Calculated properties

Compound; System; Functional; Remark; Result
the aqueous cleavage of the Ge-Ge bond of GeH2(GeH3)-GeH3 (a cluster model of germanium) by F⁻; 3 further explicit waters, etchant at 1 mol/L, direct path with no adduct; LC-ωPBE-D3(BJ)/SMD//B3LYP-D4; "this method missed its lab check; the change with temperature is unreliable; ωB97M-V's barriers for Ge and SiGe are far above those from measured etch rates"; decadic logarithm of the Eyring–Polanyi rate per bond in s⁻¹ at 80 °C with etchant at 1 mol dm⁻³ -14.0
Si-Si scission by H2F3⁻(aq) (Si model cluster: Si(OH)3-SiH3); plus 3 explicit H2O, etchant conc. 1 M, proceeding associatively; r2SCAN-D4/SMD//B3LYP-D4; "this method missed its lab check; the change with temperature is unreliable"; decadic logarithm of the Eyring–Polanyi rate per bond in s⁻¹ at 80 °C with etchant at 1 mol dm⁻³ 4.3
the aqueous cleavage of the Si-N bond of SiF3-N(SiH3)2 (a cluster model of silicon nitride) by HF with H3PO4; 3 further explicit waters, etchant at 1 mol/L, its parts already together, associative path; LC-ωPBE-D3(BJ)/SMD//B3LYP-D4; "this method missed its lab check; the change with temperature is unreliable; ωB97M-V's Si-N barriers are far below those from measured etch rates"; "log10(k_Eyring/s⁻¹) per bond at 80 °C with 1 mol/L pre-associated etchant 5.4; log10(k_Eyring/s⁻¹) per bond at 160 °C with 1 mol/L pre-associated etchant 5.6"
the aqueous cleavage of the Si-C bond of SiF3-CH3 (a cluster model of a low-k organosilicate) by water; no further explicit waters, etchant at 1 mol/L, direct path with no adduct; LC-ωPBE-D3(BJ)/SMD//B3LYP-D4; "this method missed its lab check; the change with temperature is unreliable"; "log10 of the pseudo-first-order Eyring rate constant per bond in s⁻¹ at 80 °C in pure water -16.4; log10 of the pseudo-first-order Eyring rate constant per bond in s⁻¹ at 160 °C in pure water -11.9"
breaking of the germanium–silicon bond of Ge(OSiH3)2(SiH3)-SiH3, a cluster mimicking SiGe covered by its native oxide, by the HF2⁻ ion in water; plus 3 explicit H2O, etchant conc. 1 M, proceeding associatively; r2SCAN-D4/SMD//B3LYP-D4; "this method missed its lab check; the change with temperature is unreliable; rough, as its top isn't a saddle; ωB97M-V's barriers for Ge and SiGe are far above those from measured etch rates"; decadic logarithm of the Eyring–Polanyi rate per bond in s⁻¹ at 80 °C with etchant at 1 mol dm⁻³ -9.7
aqueous cleavage of the Si-Si bond of SiH2(OH)-SiH2CH3 (a cluster model of carbon-doped silicon) by F⁻; plus 3 explicit H2O, etchant conc. 1 M, proceeding associatively; r2SCAN-D4/SMD//B3LYP-D4; "this method missed its lab check; the change with temperature is unreliable"; decadic logarithm of the Eyring–Polanyi rate per bond in s⁻¹ at 80 °C with etchant at 1 mol dm⁻³ -0.7
oxidative attack of aqueous HO2⁻ on the Ge–Si bond of the GeH(SiH3)F–SiH3 cluster model of SiGe; reactants plus 3 explicit H2O, etchant conc. 1 M, multistep oxidative route; PBE0-D3(BJ)/SMD//B3LYP-D4; "this method missed its lab check; the change with temperature is unreliable; ωB97M-V's barriers for Ge and SiGe are far above those from measured etch rates"; decadic logarithm of the Eyring–Polanyi rate per bond in s⁻¹ at 80 °C with etchant at 1 mol dm⁻³ 7.5
the aqueous cleavage of the Si-N bond of Si(NHSiH3)2(OH)-NHSiH3 (a cluster model of silicon nitride) by HCl; 3 further explicit waters, etchant at 1 mol/L, its parts already together, associative path; r2SCAN-D4/SMD//B3LYP-D4; "this method missed its lab check; the change with temperature is unreliable; ωB97M-V's Si-N barriers are far below those from measured etch rates"; log10(k_Eyring/s⁻¹) per bond at 80 °C with 1 mol/L pre-associated etchant 3.8
aqueous cleavage of the Ga-O bond of Ga(OH)2(H2O)-OSn(OH)3 (a cluster model of an oxide of In, Ga, Zn or Sn, such as IGZO or ITO) by OH⁻; reactants plus 3 explicit H2O, etchant conc. 1 M, hydrolysis route; r2SCAN-D4/SMD//B3LYP-D4; "this method missed its lab check; the change with temperature is unreliable; the metal has fewer neighbors than in many solids, so may react far more easily than its film; the metal may hold too few waters; ωB97M-V's barriers on metals are below measured ones; forms with a further bridge, which can be much lower, were left out"; decadic logarithm of the Eyring–Polanyi rate per bond in s⁻¹ at 80 °C with etchant at 1 mol dm⁻³ 9.8
the aqueous cleavage of the Ge-Ge bond of GeH(GeH3)F-GeH3 (a cluster model of germanium) by HF2⁻; 3 further explicit waters, etchant at 1 mol/L, associative path; ωB97M-V/C-PCM//B3LYP-D4; "this method missed its lab check; the change with temperature is unreliable; ωB97M-V's barriers for Ge and SiGe are far above those from measured etch rates"; decadic logarithm of the Eyring–Polanyi rate per bond in s⁻¹ at 80 °C with etchant at 1 mol dm⁻³ -10.5
the aqueous oxidation of the Si-H bond of Si(SiH3)(PH2)(OH)-H (a cluster model of silicon with phosphorus) by H2O2; 3 further explicit waters, etchant at 1 mol/L, multistep oxidation; ωB97M-V/C-PCM//B3LYP-D4; "this method missed its lab check; the change with temperature is unreliable"; decadic logarithm of the Eyring–Polanyi rate per bond in s⁻¹ at 80 °C with etchant at 1 mol dm⁻³ -7.4
the aqueous cleavage of the Ge-H bond of Ge(GeH3)2F-H (a cluster model of germanium) by water; 3 further explicit waters, in pure water, associative path; ωB97M-V/C-PCM//B3LYP-D4; "this method missed its lab check; the change with temperature is unreliable; ωB97M-V's barriers for Ge and SiGe are far above those from measured etch rates"; "log10 of the pseudo-first-order Eyring rate constant per bond in s⁻¹ at 80 °C in pure water -10.5; log10 of the pseudo-first-order Eyring rate constant per bond in s⁻¹ at 160 °C in pure water -7.8"